Within ωB97M-V//ωB97X-D3(BJ), gaseous CrCp⁻ (septet, anion of: (cyclopentadienyl)chromium) (remark: the quintet is spin-contaminated, so the true gap may differ much) is found to have a spin-state electronic energy gap (quintet minus septet) of 0.31 eV. Within DFT (PBEsol), an individual Pd atom on an uncovered GaN(10-10) substrate (remark: the same calculation in r2SCAN+rVV10 missed its lab check on metal adatoms) is found to have an energy change on adsorbing an isolated atom on the surface (negative if bound) of -2.878 eV.